formula; method; result
D022 NbGa₃(101)/SiO₂(100) (I4̄2d) interface; r²SCAN+rVV10; shortest distance across the interface 1.97 Å
fcc Al(111)/trigonal HfS₂(0001) interface; r²SCAN+rVV10; "shortest distance across the interface 2.55 Å; interface dipole potential -1.14 eV"
P6422 TaSi2(0001) on P4/nmm AgLaOS(102); r²SCAN+rVV10; "shortest distance across the interface 1.70 Å; interface dipole potential 0.90 eV"
α2-Ti₃Al(101̄0)/zircon-type ZrSiO₄(110) interface; r²SCAN+rVV10; "shortest distance across the interface 1.98 Å; interface dipole potential 0.09 eV"
cubic LaSb(100)/tetragonal PdS(001) interface; r²SCAN+rVV10; "shortest distance across the interface 2.55 Å; interface dipole potential -1.28 eV"
α-Pt₂Si(112)/rhombohedral RbIO₃(112̄0) interface; r²SCAN+rVV10; "shortest distance across the interface 1.75 Å; interface dipole potential 1.42 eV"
P4/mmm MnPt(001) on F-43m InP(110); r²SCAN+rVV10; "shortest distance across the interface 2.37 Å; interface dipole potential 0.69 eV"
hexagonal Ti₂AlC(0001)/GaSe(0001) (P6₃/mmc) interface; r²SCAN+rVV10; "shortest distance across the interface 2.40 Å; interface dipole potential -0.21 eV"